First-principles data

Formula	Symmetry	System	Functional	Remark	Result
CaPdPt₂O₆	Cmmm	-	DFT-r2SCAN	-	isochoric specific heat at 298 K 0.289 J/(g K)
SiSe	Cmc2₁	conduction electrons	r2SCAN + SOC	The undoped crystal's own electrons and holes change the coefficient by 10 μV/K or more up to 10¹⁸ per cm³ at 600 K and up to 10¹⁹ at 900 K, and the second set's often at heavier doping and lower temperature too. Those values hang on the gap, and on giving electrons and holes the same relaxation time. r2SCAN usually makes a gap too narrow. HSE06 gives these bands a gap of 1.01 eV	highest power factor over relaxation time (with a coefficient of at least 100 microvolt per K, 300 K) 6.0 ×10¹⁰ W/(m K² s); highest power factor over relaxation time (with a coefficient of at least 100 microvolt per K, 900 K) 33 ×10¹⁰ W/(m K² s)